Computed values

[r2SCAN meta-GGA] CoNiIr4 [Cmc2_1]: average Bader charge of Co = 0.51 e, average Bader charge of Ni = 0.25 e, average Bader charge of Ir = -0.19 e
[r²SCAN+U] BaTi3(BO3)4 [C2]: B/G = 2.68, longitudinal wave velocity = 7.53 km/s, transverse elastic wave velocity v_t = 3.76 km/s, v_m = 4.22 km/s, characteristic Debye temperature Θ = 567 K, minimum phonon thermal conductivity = 1.7 W/(m K)
[r2SCAN meta-GGA] KAsClF3 [P-1]: formation energy per atom = -2.29 eV atom⁻¹
[r2SCAN meta-GGA] Y3Zn8 [Immm]: number of electrons in occupied 4d states per Y atom = 2.7, band center ε_4d − E_F of occupied Y states = -1.89 eV, number of electrons in occupied 3d states per Zn atom = 10, band center ε_3d − E_F of occupied Zn states = -7.34 eV
[r²SCAN+rVV10] AgAl5Te8 [C2]: n-type DOS effective mass = 0.27 m₀, N_C (300 K) = 3.5e+18 per cm³, splitting between the lowest and second-lowest conduction bands = 0.35 eV, hole mass = 0.81 m₀, valence-band density-of-states effective mass = 1.3 m₀, effective density of states at the valence band edge at 300 K = 3.9e+19 per cm³
[r2SCAN meta-GGA] Hf2PdGa [P4/mmm]: V/N = 17.9 Å³/atom
[r2SCAN meta-GGA] La3Ga2Al [P4/mmm]: V/N = 27.1 Å³/atom
[r2SCAN meta-GGA] Pt4Zn3In [I4/mmm]: real dielectric function ε_1(633 nm) = -4.6, imaginary part of the dielectric function at 633 nm = 12